DFT results

Compound  Symmetry  System  Functional  Remark  Result
rhombohedral Ce2F4Se  R-3m  F-site Cl (6-fold site), 25% Cl  LDA+U  -  total spin moment per cell 2 μ_B; largest local spin magnetic moment μ_spin 0.988 μ_B
tetragonal Cu8P  I4/mmm  -  SevenNet-0 (machine-learned potential)  -  minimum optical phonon frequency ω_min at the Γ point (imaginary modes negative) 89.76 1/cm
tetragonal Ir4Nb3Zn  P4/mmm  (110) slab, 8.1 Å film  hybrid DFT (HSE06)  doubtful: it includes the strain energy of another functional's geometry  surface energy γ 2.8 J/m²
orthorhombic InNa5O4  Pmmn  -  hybrid DFT (HSE06)  -  length of lattice vector a 7.378 Å; lattice parameter b 7.592 Å; lattice parameter c 5.460 Å; volumetric mass density 3.190 g/cm^3; mean distance to the closest neighbouring atom 2.184 Å; shortest interatomic distance 2.061 Å
Mo3VS5Se3  P3m1  -  rVV10  -  mean density of states in a window of roughly ±0.4 eV centred on E_F 0.150 states/eV per atom; DOS spin polarization near E_F -30.58 %; largest local spin magnetic moment μ_spin 0.751 μ_B
monoclinic AsNbPTa  Cm  -  BLYP  -  mean density of states in a window of roughly ±0.4 eV centred on E_F 0.247 states/eV per atom
BeSe  -  Se-site As in a sheet, 12.5% As  vdW-DF-cx  doubtful  workfunction 5.6 eV
RbLi2YCl6  R-3  (11-20) surface, 13.0 Å film  hybrid DFT (HSE06)  -  mean distance to the closest neighbouring atom 2.516 Å; slab thickness d between the centres of the outermost atoms 12.77 Å; shortest interatomic distance 2.273 Å